CaGaON (Pca2_1, #29), temperature: 300
functional: Boltzmann equation in the hybrid HSE06
orientationally averaged κph at room temperature from the BTE with HSE06 force constants: 8.93 W m-1 K-1
HSE06 Boltzmann-transport lattice thermal conductivity κl along the poorest-conducting direction at room temperature: 7.15 W m-1 K-1
HSE06 Boltzmann-transport lattice thermal conductivity anisotropy (highest/lowest direction) at room temperature: 1.49
phonon ⟨Γ/ω⟩ at room temperature (HSE06, BTE): 2.02 %
relative coherence contribution to the lattice thermal conductivity at room temperature (BTE, HSE06): 6.57 %

vanadium dioxide(M1)
functional: r2SCAN
maximum on-site magnetic moment: 0.86 Bohr magnetons
μ0M: 0.40 T
magnitude of the spin polarization at the Fermi level: 100 %